DFT results

hydroxyl-covered monoclinic HfO2(-111) with OH densities of 2.3 nm⁻² (terminal) and 2.3 nm⁻² (bridging), surface Hf atom (bonded to 6 O, and to O of the adsorbate; 1.6 Å below the adsorbate-free surface's top heavy atom) beside the adsorbed product of the step O-SiMe2(NMe2)* + H2O → O-SiMe2(OH)* + HNMe2 (earlier: SiMe2(NMe2)2 binds at O-H and loses NMe2 as HNMe2), coverage = 0.76/nm2 by r2SCAN ΔSCF on r2SCAN+rVV10 geometries (remark: its lab check passed, but had no case like this; its calibration, in a metal, may not carry over; the product may have lower forms; less sure for a transition metal in a compound) -> Hf 4f7/2 binding energy (referenced to the vacuum level of the adsorbate-free surface, calibrated to one measured line) 21.58 eV
F-terminated amorphous SiO2 (4.1 F nm⁻²), Hf atom (bonded to 4 Cl, and to F of the surface) of intact adsorbed HfCl4, coverage = 0.69/nm2 by r2SCAN ΔSCF on r2SCAN+rVV10 geometries (remark: its lab check passed, but had no case like this; one small patch, and a learned potential made the glass; the surface is metastable, as it has a lower form; its calibration, in a metal, may not carry over; less sure for a transition metal in a compound) -> Hf 4f7/2 binding energy (referenced to the vacuum level of the adsorbate-free surface, calibrated to one measured line) 23.64 eV